Q: What does MACE-MPA-0 (machine-learned potential) give for ZrPd2Zn2 (P4/mbm)?
A: The volume per atom is 16.0 Å³ per atom.

Q: What does OFR2 give for neutral B in an interstitial position (Bᵢ) in Mg₈In (I4/mmm) (Mg-rich limit, 27-atom supercell) (remark: doubtful: it includes the strain energy of another functional's geometry)?
A: The E_form is 0.93 eV.

Task: estimate the rev-vdW-DF2 result for Hf₃Zr₃GaBi₂ (P6̄2m) (remark: doubtful: it includes the strain energy of another functional's geometry).
Answer: Hf₆GaBi₂–Zr₆GaBi₂ mixing energy (P6̄2m endmembers as reference) -49.75 meV/atom

Q: What does r²SCAN give for Ti₂Rh₆B (Fm3̄m)?
A: The volume per atom is 13.4 Å³ per atom.